crystal  symmetry  case  method  result
VNb2MoSi4  #47  12 GPa  r2SCAN  a-axis lattice constant 3.335 Å; unit cell dimension b 4.395 Å; c 7.511 Å; mass density 6.713 g cm⁻³; mean NN distance 2.482 Å; average distance from the Mo site to its 12 nearest neighbors 2.685 Å
Ga2Mg5Bi  #139  (001) plane strained biaxially by +1.6%  r2SCAN  a-axis lattice constant 6.404 Å; c 8.536 Å; mass density 4.459 g cm⁻³; mean NN distance 3.111 Å; minimum first-shell coordination distance d_min of Mg 3.111 Å; maximum first-shell Mg–neighbour separation r_max 3.202 Å